Calculated properties

- HfTaPd2Si4 (space group Pm), -1% biaxial strain in the (100) plane: LDA average DOS within approximately ±0.2 eV of the Fermi level 0.334 states/eV per atom